BaCoO6SrV in F-43m, No. 216
functional: DFT (LDA)
remark: doubtful: it includes the strain energy of another functional's geometry
E_mix (ref. Sr2CoVO6 and Ba2CoVO6, both Fm-3m): -3.852 meV per atom